Calculated properties

1. the gas-phase dissociative ionization e⁻ + TiCl(NMe2)2 → TiCl(NMe2) + NMe2⁺ (rearranged) + 2 e⁻: B2GP-PLYP-D3(BJ)//ωB97X-D3(BJ) (remark: not checked against measurements) thermochemical threshold energy at 0 K 9.36 eV
2. gas-phase dissociative electron attachment e⁻ + SiCl2(NEt2) → SiCl2 + NEt2⁻: CCSD(T)//ωB97X-D3(BJ) (remark: not checked against measurements) thermochemical threshold energy at 0 K 1.55 eV
3. gas-phase dissociative electron attachment e⁻ + MgCp(NHtBu) → MgCp⁻ + NHtBu: r2SCAN-D4//ωB97X-D3(BJ) (remark: not checked against measurements) thermochemical threshold energy at 0 K 2.32 eV
4. gas-phase dissociative electron attachment e⁻ + AlMe2(OSiMe3) → AlMe2⁻ + OSiMe3: CCSD(T)//ωB97X-D3(BJ) (remark: not checked against measurements) thermochemical threshold energy at 0 K 5.01 eV
5. gas-phase ion-pair formation e⁻ + TiF2(NMe2) → TiF2⁻ + NMe2⁺ (rearranged) + e⁻: PBE0-D3(BJ)//ωB97X-D3(BJ) (remark: not checked against measurements) thermochemical threshold energy at 0 K 8.62 eV
6. WOF4⁺ + AsH3 + 2e⁻ channel in electron ionization of gas-phase WOF4(AsH3): CCSD(T)//ωB97X-D3(BJ) (remark: not checked against measurements; some of this molecule's thresholds have a large triples correction) thermochemical threshold energy at 0 K 13.45 eV
7. gas-phase dissociative ionization e⁻ + CoF(iPr-amd) → CoF⁺ + iPr-amd + 2 e⁻, iPr-amd: N,N'-diisopropylacetamidinato: PBE0-D3(BJ)//ωB97X-D3(BJ) (remark: not checked against measurements) thermochemical threshold energy at 0 K 12.67 eV
8. gas-phase dissociative electron attachment e⁻ + SeMe(tBu) → Se(tBu) + CH3⁻: B2GP-PLYP-D3(BJ)//ωB97X-D3(BJ) (remark: not checked against measurements) thermochemical threshold energy at 0 K 2.63 eV
9. AsCl(NiPr2) + Cl⁻ channel of DEA to gaseous AsCl2(NiPr2): r2SCAN-D4//ωB97X-D3(BJ) (remark: not checked against measurements) thermochemical threshold energy at 0 K -0.26 eV
10. the gas-phase dissociative electron attachment e⁻ + RhCp(CO)(thf) → RhCp(CO)⁻ + THF, thf: tetrahydrofuran: PBE0-D3(BJ)//ωB97X-D3(BJ) (remark: not checked against measurements) thermochemical threshold energy at 0 K -0.55 eV
11. gas-phase ion-pair formation e⁻ + YCl2(OtBu) → YCl(OtBu)⁺ + Cl⁻ + e⁻: ωB97M-V//ωB97X-D3(BJ) (remark: not checked against measurements) thermochemical threshold energy at 0 K 7.60 eV
12. gas-phase dissociative ionization e⁻ + CoCp(CO)(thf) → CoCp(thf)⁺ + CO + 2 e⁻, thf: tetrahydrofuran: B2GP-PLYP-D3(BJ)//ωB97X-D3(BJ) (remark: not checked against measurements; a ground state's spin is unsure; spin-contaminated) thermochemical threshold energy at 0 K 6.57 eV
13. gas-phase dissociative ionization e⁻ + Si(nBu)F3 → SiF3⁺ + nBu + 2 e⁻: CCSD(T)//ωB97X-D3(BJ) (remark: not checked against measurements) thermochemical threshold energy at 0 K 13.32 eV
14. gas-phase dissociative ionization e⁻ + SeMe(NEt2) → SeMe + NEt2⁺ (rearranged) + 2 e⁻: r2SCAN-D4//ωB97X-D3(BJ) (remark: not checked against measurements) thermochemical threshold energy at 0 K 7.04 eV
15. the gas-phase dissociative ionization e⁻ + SiMe3(iBu) → SiMe2(iBu) + CH3⁺ + 2 e⁻: CCSD(T)//ωB97X-D3(BJ) (remark: not checked against measurements) thermochemical threshold energy at 0 K 13.71 eV
16. gas-phase dissociative ionization e⁻ + Ti(tBu)(OMe)3 → Ti(tBu)(OMe)2⁺ + OCH3 + 2 e⁻: ωB97M-V//ωB97X-D3(BJ) (remark: not checked against measurements) thermochemical threshold energy at 0 K 10.38 eV